{"formula": "InGaZnO4 in the amorphous phase", "case": "In atom (bonded to 5 O; 3.58 Å from the defect) at an O vacancy holding one H (charge -1; as H on metal; the missing O was bonded to 2 In and 1 Ga; nearest metals Ga at 2.1 Å, Ga at 2.3 Å, In at 2.6 Å, In at 2.8 Å and In at 3.5 Å)", "xc": "HSE06 on r2SCAN geometries", "remark": "such values missed their lab check, which had only other elements; a learned potential made the glass; it may ionize in a larger cell; metals trap two of the electrons, and in HSE06 such forms are almost never as stable as charge +1", "QCC C_Q for In-115 [MHz]": 132}
{"formula": "a-InGaZnO (In:Ga:Zn = 3:1:1)", "case": "In atom (bonded to 6 O; 3.62 Å from the defect) at an O vacancy holding one H (charge -1; as H on metal; the missing O was bonded to 3 In and 1 Ga; nearest metals Ga at 1.4 Å, In at 2.0 Å, In at 2.5 Å, In at 3.6 Å and Ga at 3.9 Å)", "xc": "r²SCAN", "remark": "such values missed their lab check, which had only other elements; a learned potential made the glass; metals trap two of the electrons, and in HSE06 such forms are almost never as stable as charge +1", "QCC C_Q for In-115 [MHz]": -111, "ηQ": 0.14}
{"formula": "amorphous In-Ga-Zn oxide (In:Ga:Zn = 10:1:1)", "case": "In atom (bonded to 7 O; to 6 O without the defect; 3.61 Å from the defect) at interstitial H (charge +1; as a hydroxyl; nearest metals In at 2.6 Å, In at 2.7 Å, In at 2.8 Å, Ga at 3.0 Å and In at 3.2 Å)", "xc": "HSE06 on r2SCAN geometries", "remark": "such values missed their lab check, which had only other elements; a learned potential made the glass", "QCC C_Q for In-115 [MHz]": 155}
{"formula": "amorphous In2O3", "case": "In atom (bonded to 4 O; to 5 O without the defect; 2.37 Å from the defect) at an O vacancy holding one H (charge +1; as H on metal; the missing O was bonded to 4 In; nearest metals In at 2.0 Å, In at 2.1 Å, In at 2.4 Å, In at 2.4 Å and In at 3.7 Å)", "xc": "HSE06 on r2SCAN geometries", "remark": "such values missed their lab check, which had only other elements; a learned potential made the glass; the sign means little, as η is near 1", "QCC C_Q for In-115 [MHz]": 239}
{"formula": "In-Ga-O in the amorphous phase (In:Ga at. ratio 3:1)", "case": "In atom (bonded to 6 O; 3.19 Å from the defect) at an O vacancy holding one H (charge -1; as H on metal; the missing O was bonded to 1 In and 2 Ga; nearest metals Ga at 1.7 Å, Ga at 1.9 Å, In at 2.0 Å, In at 3.2 Å and Ga at 3.2 Å)", "xc": "LAK on r2SCAN geometries", "remark": "such values missed their lab check, which had only other elements; a learned potential made the glass; it may ionize in a larger cell; metals trap two of the electrons, and in HSE06 such forms are almost never as stable as charge +1", "QCC C_Q for In-115 [MHz]": -278}
{"formula": "amorphous In-Ga-Zn oxide (In:Ga:Zn = 1:2:1)", "case": "In atom (bonded to 5 O; 3.48 Å from the defect) at an O vacancy (charge 0; the missing O was bonded to 1 In, 2 Ga and 1 Zn; nearest metals Ga at 1.6 Å, In at 1.6 Å, Zn at 1.9 Å, Ga at 3.2 Å and Ga at 3.2 Å)", "xc": "r²SCAN", "remark": "such values missed their lab check, which had only other elements; a learned potential made the glass; includes a lasting rearrangement of the glass; the sign means little, as η is near 1", "QCC C_Q for In-115 [MHz]": 246, "ηQ": 0.94}
{"formula": "a-InGaZnO (In:Ga:Zn = 2:1:1)", "case": "In atom (bonded to 6 O; to 5 O without the defect; 2.56 Å from the defect) at an O vacancy holding two H (charge +2; as one H on metal and a hydroxyl; the missing O was bonded to 1 In, 1 Ga and 1 Zn; nearest metals Ga at 1.8 Å, Zn at 2.1 Å, In at 2.1 Å, Ga at 3.0 Å and Zn at 3.6 Å)", "xc": "LAK on r2SCAN geometries", "remark": "such values missed their lab check, which had only other elements; a learned potential made the glass; includes a lasting rearrangement of the glass", "QCC C_Q for In-115 [MHz]": 167}
{"formula": "a-InGaZnO (In:Ga:Zn = 1:1:2)", "case": "In atom (bonded to 5 O at 2.08 to 2.27 Å), sample 3, generated by quenching, no defect introduced", "xc": "r²SCAN", "remark": "such values missed their lab check, which had only other elements; a learned potential made the glass", "QCC C_Q for In-115 [MHz]": -105, "ηQ": 0.73}